Simulation summary

OFR2 gives Ca2PbSe3 in P-3m1 a hole conductivity effective mass (directional harmonic mean) of 0.353 mₑ.